## VWS3Se [Imm2]
MS0 results
DOS within ~0.4 eV of EF: 0.111 states/eV per atom
spin polarization around the Fermi energy: -50.44 %
maximum local spin moment: 1.086 μ_B

## ZnCaGe(10-10) surface [P-62m], film thickness 6.0 Å
DFT-HSE06 results
remark: doubtful: it includes the strain energy of another functional's geometry
surface energy: 1.2 J m⁻²

## CdCN2(11-20) surface [R-3m], film thickness 5.3 Å
DFT-HSE06 results
calculated minimum direct band gap: 3.326 eV

## ZnYMg(10-10) surface [P-62m], film thickness 12.9 Å
DFT-PBEsol results
DOS within ~0.2 eV of EF: 0.971 states/eV per atom

## BaIrPdIn2 [P4/nmm], (100) surface, 4.7 Å film
DFT-r2SCAN results
avg. NN distance rNN: 2.787 Å
z_max − z_min of the slab's atomic positions: 3.238 Å
min. internuclear distance: 2.664 Å

## wolframite-type NbScO4 [P2/c], sodium atom occupying a niobium lattice site, 1 out of 4
DFT-r2SCAN results
substitution energy: 12.9 eV

## Zn2SiGeP4 [I-4]
DFT-HSE06 results
Debye temperature ΘD from the average sound velocity: 470.4 K

## CoRh5Mo2 [Amm2], neutral nitrogen interstitial, calculated in a cell of 32 atoms
DFT-r2SCAN results
remark: doubtful
cell spin magnetic moment: 6.271 μ_B

## Cs2UBr6 [Fm-3m], (111) surface, 19.1 Å film
DFT-HSE06 results
E_vac − E_CBM: 3.2 eV

## LiSr3IrO6 [R-3c], Ru substituting for Ir, 1 in 4
DFT-PBEsol results
DOS within ~0.4 eV of EF: 0.345 states/eV per atom
spin polarization around the Fermi energy: -40.41 %
cell spin magnetic moment: 8.98 μ_B
maximum local spin moment: 1.565 μ_B

## InAl2P2Sb [I-4m2], (100) surface, 8.2 Å film
PET-OMAD-S (machine-learned potential) results
surface energy: 0.7 J m⁻²

## InSiTe3 [P-31m], Mg substituting for In, 1 in 6
r2SCAN+D4 results
calculated largest energy gap near the Fermi level: 0.666 eV
calculated E_LUMO − E_HOMO: 0.000 eV

## Al3MoSc4 [Fmmm]
DFT-r2SCAN results
calculated band-gap energy: 0.0 eV

## MgNiSn2 [Cmmm]
DFT-HSE06 results
calculated band-gap energy: 0.0 eV

## Sn2GeTeSe3 [Cm]
PET-OMAD-S (machine-learned potential) results
transverse wave speed cT in a polycrystalline solid: 1.705 km/s
Debye temperature ΘD from the average sound velocity: 191.8 K

## AgAs2 [P21/c], Au substituting for Ag, 1 in 8
PET-MAD-S 1.6+D3(BJ) (machine-learned potential) results
substitution energy: 0.0 eV